## rhombohedral Cs2MgZn3F12 in R-3m
r²SCAN results
mean atoms-in-molecules (AIM) charge on Cs: 0.95 e
mean atoms-in-molecules (AIM) charge on Mg: 1.79 e
mean atoms-in-molecules (AIM) charge on Zn: 1.69 e
mean atoms-in-molecules (AIM) charge on F: -0.73 e